First-principles data

[ωB97X-D3(BJ)] gaseous HfI(NMe2)2⁺, singlet, cation of: bis(dimethylamido)iodohafnium: net Hirshfeld charge on the Hf atom = 0.89 e, net Hirshfeld charge on the I atom = -0.04 e, minimum Hirshfeld charge of any NMe2 ligand = 0.06 e, maximum dimethylamido ligand charge (Hirshfeld) = 0.09 e
[r2SCAN+rVV10] one Kr atom on free-standing monolayer h-BN with a triangular nine-atom hole (six B and three N) whose 9 rim atoms each carry one H, physisorbed: net spin moment = 0.00 μB
[PBEsol] O-deficient orthorhombic Pca2_1 HfO2 with uncompensated vacancies on 3.12% of the O sites, (001) film, ε_biaxial = -2%, Hf32O62 per cell, monodomain, long axis ∥ x_1, P (vs. fluorite) along +x_3 (remark: not checked against measurements): d33,f along the film normal = -2.68 pm/V
[r2SCAN+rVV10] unsupported 6-cation-layer HfO2 (-111) slab cleaved from the monoclinic P21/c phase, 2 Hf replaced by In in the middle of the film, with 1 O vacancy, per 44 Å² cell, no adsorbates (remark: not checked against measurements): solution energy (taking up bixbyite In2O3 and giving off monoclinic HfO2) = 1.088 eV per In, magnitude of the change in the vacuum-level step ΔE_vac due to doping = 0.12 eV
[HSE06] V_O with 2 added F near the a-Al2O3/a-InGaZn4O7 interface, z = 0.1 Å into amorphous Al2O3, with z = 0 at interface 1 (remark: one site in one model): total spin moment in charge state 0 = 0.00 μB
[optB88-vdW//r2SCAN+rVV10] amorphous SiO2 with 4.1 OH per nm², reaction Hhfac → hfac* + H* (by O-H scission, opening one of the surface's Si-O bonds; Hhfac = hexafluoroacetylacetone (enol)), 1.45 nm² cell (remark: not checked against measurements; one patch of a glass that a learned potential made; the slab has a lower form): ΔEr for forming the adsorbed products from the non-interacting reactants = -0.41 eV
[r2SCAN-D4//ωB97X-D3(BJ)] gas-phase dissociative ionization e⁻ + SnMe2(tBu) → SnMe2 + tBu⁺ + 2 e⁻ (remark: not checked against measurements): thermodynamic threshold (T = 0 K) = 7.95 eV
[r2SCAN+rVV10//rev-vdW-DF2] cyclo[CH(CH2CH3)CH2CH2CH2CH2]/IrSi(011), Si-terminated (axes b < a < c) (remark: the same calculation in rev-vdW-DF2 missed its lab check on binding energies): adsorption Gibbs free energy ΔG_ads(T, p) at T = 200 °C and p = 10 Pa, harmonic approximation = 0.49 eV, adsorption Gibbs free energy ΔG_ads(T, p) at T = 300 °C and p = 10 Pa, harmonic approximation = 0.74 eV, adsorption Gibbs free energy ΔG_ads(T, p) at T = 400 °C and p = 10 Pa, harmonic approximation = 1.00 eV
[HSE06-D3(BJ)//r2SCAN+rVV10] amorphous Si3N4 with surface densities of 4.3 NH2 and 4.3 NH per nm², reaction [C5H7O2]* + Mo(cht)(CO)3 → [C5H7O2]Mo(cht)(CO)2* + CO (Mo(cht)(CO)3 = tricarbonyl(cycloheptatriene)molybdenum) at a full inhibitor layer of acetylacetone (enol) (bound by Hacac + NH2* → C5H7O2* + NH3; 3.4 per nm²), less one molecule per cell,, lateral cell area: 1.16 nm² (remark: not checked against measurements; its edge-sharing tetrahedra may be unusually reactive; one patch of a glass that a learned potential made; the slab has a lower form): ΔEr for forming the adsorbed products from the non-interacting reactants = 0.37 eV, reaction energy between isolated reactants and isolated products = 0.54 eV
[scalar-relativistic r2SCAN] K–Pd pair (neutral atoms, isolated), lowest-energy electronic solution found, vs. two non-interacting atoms (remark: not checked against measurements): interaction energy ΔE_int at 0.6 Å = 897.8 eV, interaction energy ΔE_int at 0.7 Å = 530.8 eV, interaction energy ΔE_int at 0.8 Å = 310.2 eV, interaction energy ΔE_int at 0.9 Å = 186.2 eV, interaction energy ΔE_int at 1 Å = 115.4 eV, interaction energy ΔE_int at 1.1 Å = 73.14 eV
[r2SCAN] Ti2N [P42/mnm], interstitial F, under 1 bar each of HF and H2, if no compound forms (remark: not checked against measurements): log10 of the fluorine solubility (atoms per host atom) at 100 °C = -3.3, log10 of the fluorine solubility (atoms per host atom) at 400 °C = -3.8, log10 of the fluorine solubility (atoms per host atom) at 800 °C = -4.0
[r2SCAN + T-matrix and Boltzmann transport] C [Fd-3m], Ni on C's site, charge -1, 3 unpaired electrons, no free-carrier scattering, 1e20 defects/cm³ (remark: this method missed its lab check on dopants that give free carriers; leaves out scattering by the defect's spin or reorientation): lattice contribution to the thermal conductivity at 200 K = 1020 W m-1 K-1, lattice contribution to the thermal conductivity at 400 K = 520 W m-1 K-1, lattice contribution to the thermal conductivity at 600 K = 441 W m-1 K-1
[B2GP-PLYP-D3(BJ)//ωB97X-D3(BJ)] the gas-phase ion-pair formation e⁻ + SiMeBr → SiBr⁺ + CH3⁻ + e⁻ (remark: not checked against measurements): thermodynamic threshold (T = 0 K) = 10.28 eV
[ωB97M-V//ωB97X-D3(BJ)] gas-phase dissociation ScCl3(NCMe)⁺ → ScCl3⁺ + MeCN, NCMe: acetonitrile (remark: not checked against measurements): ΔE_diss(0 K) = 2.53 eV
[PBE0-D3(BJ)] gaseous SiCl2(AsH3): permanent dipole moment = 4.02 D, HOMO eigenvalue = -6.75 eV, calculated HOMO–LUMO gap = 5.18 eV, E_ZPE = 70.5 kJ mol⁻¹, standard-state entropy at 298 K = 376 J/(mol K), harmonic wavenumber of the strongest infrared band = 878 cm-1
[LAK on r2SCAN geometries] non-crystalline In–Ga–Zn oxide with [In]:[Ga]:[Zn] = 3:1:2, Ga atom (bonded to 4 O; 3.75 Å from the defect) at interstitial H (charge -1; as a hydroxyl; nearest metals In at 2.7 Å, In at 2.8 Å, In at 2.8 Å, Ga at 2.9 Å and Zn at 3.3 Å) (remark: such values missed their lab check; a learned potential made the glass; it may ionize in a larger cell; metals trap two of the electrons, and in HSE06 such forms are almost never as stable as charge +1): NQCC C_Q for Ga-71 = 12.4 MHz